With r2SCAN, we obtain for W6Mn7 in R-3m a modulus of rigidity of 129 GPa, a modulus of elasticity in tension of 314 GPa, a Poisson coefficient of 0.22, a density of 13.8 g/cm^3, a hydrostatic bulk modulus of 185 GPa and a Ranganathan–Ostoja-Starzewski anisotropy index of 0.09.
With r2SCAN, we obtain for orthorhombic CaYIr2Al in Imm2 (remark: metallic, and in good metals electrons carry most of the heat) a ratio of bulk to shear moduli (K/G) of 2.49, a speed of sound (longitudinal) of 4.46 km/s, a vt of 2.28 km/s, an average sound velocity of 2.55 km/s, a Debye temperature of 279 K and a κL,min of 0.68 W/mK.
With r²SCAN+rVV10, we obtain for monoclinic BiPaSe4 in P2/m a mh at 4° to the (001) plane normal of 0.29 m_0, a hole mass along the b-axis of 2.0 m_0 and a mh* (4° from a) of 2.5 m_0.
Calculations on Rb2PdH4 in P42/mnm with r2SCAN yield an energy separation ΔE to the next valence band of 0.00 eV.
With r2SCAN, we obtain for Y6NS5 in C2/m a small-sphere absorption in water over the 400–700 nm range of 50 μm²/μm³ and a small-sphere absorption in water over the 700–1350 nm range of 5.4 μm²/μm³.
With r²SCAN+U+rVV10, we obtain for monoclinic NaTi2I6 in C2 an electron effective mass mn* (density of states) of 2.1 m_0, a Nc at 300 K of 7.5e+19 cm⁻³, a separation between the lowest conduction band and the next one of the same spin of 0.18 eV, a ΔE from CBM to opposite-spin CBM of 0.96 eV, an effective mass (holes) of 3.4 m_0 and an effective hole mass for density of states calculations of 3.8 m_0.
With r2SCAN, we obtain for orthorhombic Ca3Pd3Ga2 in Cmcm a worst-axis ρ0λ of 42.0 ×10⁻¹⁶ Ω m².
With r2SCAN, we obtain for monoclinic CuTe in C2/m a Drude plasma energy ħΩ_p of 4.40 eV, a √⟨v_F²⟩ of 5.76 ×10⁵ m/s, a bulk resistivity × electron mean free path of 16.2 ×10⁻¹⁶ Ω m², a smallest principal plasma frequency of 3.09 eV, a maximum Drude plasma frequency of 5.99 eV and a best-axis ρλ of 10.7 ×10⁻¹⁶ Ω m².
With r²SCAN+U, we obtain for tetragonal Fr3WF8 in I-42m an absolute local spin moment on W including SOC of 0.51 μ_B and a total spin magnetization with SOC of 0.99 μB per formula unit.
With r²SCAN shifted to the HSE06 gap + SOC, we obtain for monoclinic Y2BiGaS6 in P2_1/m a static index of refraction (electronic only) of 2.55, an electronic part of the relative permittivity (εel) of 6.48, a n at 589 nm of 2.79, a birefringence in the long-wavelength limit of 0.141, a Δn at 589 nm of 0.205 and an absorption threshold for vertical transitions at α = 1 μm⁻¹ of 2.35 eV.
Calculations on tetragonal BaGe in I4_1/amd with r2SCAN yield a Ba 5p orbital occupancy per atom of 6.0, a mean energy of the filled barium 5p states measured from the Fermi level of -13.97 eV, a Ge 4s orbital occupancy per atom of 1.7, a mean energy of the filled germanium 4s states measured from the Fermi level of -7.86 eV, a Ge 4p orbital occupancy per atom of 3.5 and a mean energy of the filled germanium 4p states measured from the Fermi level of -1.74 eV.
With r²SCAN+rVV10, we obtain for rhombohedral LaFe in R-3m a hyperbolic window width of 0.00 eV and an interband ε2 averaged over 800–2500 nm of 43.